When MoZn7 [Fm-3m, no. 225] (compare: mixture) is calculated with BEEF-vdW against the same mixture relaxed again, the formation energy from competing phases (BEEF-vdW) is 7 meV/atom.

When ZrVN [P4/nmm, no. 129] (compare: mixture) is calculated with BEEF-vdW against the same mixture relaxed again, the formation energy from competing phases (BEEF-vdW) is -35 meV/atom.

When Ag2SiS3 [P2_1/c, no. 14] (compare: mixture) is calculated with BEEF-vdW against the same mixture relaxed again, the formation energy from competing phases (BEEF-vdW) is 9 meV/atom.

When Zr5Sb3O [P6_3/mcm, no. 193] (compare: mixture) is calculated with BEEF-vdW against the same mixture relaxed again, the formation energy from competing phases (BEEF-vdW) is 70 meV/atom.

When FeAl2O4 [Fd-3m] (compare: mixture) is calculated with BEEF-vdW against the same mixture relaxed again, the formation energy from competing phases (BEEF-vdW) is 51 meV/atom.